1. Σ3 (111)[1-10] symmetric tilt CSL boundary in CsCl-type RuAl with Ru substituted by Al, interface area per antisite atom A = 0.62 nm²: r²SCAN (remark: not checked against measurements) E_seg at the most stable segregation site, relative to a substitutional site in bulk RuAl (negative if bound) -0.53 eV